Calculated properties

We ran PET-MAD-S 1.6 (machine-learned potential) on $\mathrm{B_{C}}$ (next to 6 W) in W$_2$NbC$_3$ (#187) (sublattice concentration 1/12) and found that its substitutional energy is 0.31 eV.
When $\mathrm{H_{O}}$ in BiLa$_3$O (#166) (sublattice concentration 1/9) is calculated with DFT-LDA (remark: doubtful: it includes the strain energy of another functional's geometry), the substitutional energy is 5.26 eV.